First-principles data

* monoclinic HfO2 [P21/c], S on O's site next to W on Hf's site, charge 0, spin 1, on the O site with 3 Hf at a mean 2.08 Å, about C1 symmetry, nucleus: Hf with 6 O at 2.03 to 2.34 Å and 1 S at 2.39 Å, 4.4 Å from the atom with the most spin: PBEsol on HSE06 geometries (remark: hardly checked against measurements for such a metal; the isotropic part lacks core polarization) ¹⁷⁷Hf isotropic hyperfine parameter a_iso 12.1 MHz, ¹⁷⁷Hf anisotropic hyperfine parameter b (A∥ = a + 2b) 0.93 MHz
* HfSiO4 [#141], V_{O}–F_{O} pair, charge 0, spin 1/2, about Cs symmetry, nucleus: Hf with 7 O at 2.08 to 2.27 Å, 2.98 Å from the atom with the most spin: HSE06 (remark: hardly checked against measurements for such a metal; this charge is never the stable one; the orbital term is left out, and may be large; the isotropic part lacks core polarization) ¹⁷⁷Hf isotropic hyperfine parameter a_iso 45.6 MHz, ¹⁷⁷Hf anisotropic hyperfine parameter b (A∥ = a + 2b) 2.62 MHz
* HfZrO4 [#7], Ga_{Hf}–Ga_{Hf} pair, polar orthorhombic phase, Hf and Zr in alternate (001) planes, charge -1, spin 1/2, about C1 symmetry, nucleus: Hf with 7 O at 2.04 to 2.31 Å, 3.6 Å from the atom with the most spin: r2SCAN on HSE06 geometries (remark: this charge is never the stable one; the isotropic part lacks core polarization) ¹⁷⁷Hf isotropic hyperfine parameter a_iso -9.15 MHz, ¹⁷⁷Hf anisotropic hyperfine parameter b (A∥ = a + 2b) 0.56 MHz
* alpha-Al2O3 [#167], V_{O}–Hf_{Al} pair, charge -1, spin 1, about C1 symmetry, nucleus: Hf with 5 O at 2.09 to 2.40 Å, part of the defect and with the most spin: PBEsol on HSE06 geometries (remark: hardly checked against measurements for such a metal; the ground state is unsure; the orbital term is left out, and may be large; the isotropic part lacks core polarization) ¹⁷⁷Hf isotropic hyperfine parameter a_iso 11.1 MHz, ¹⁷⁷Hf anisotropic hyperfine parameter b (A∥ = a + 2b) 1.45 MHz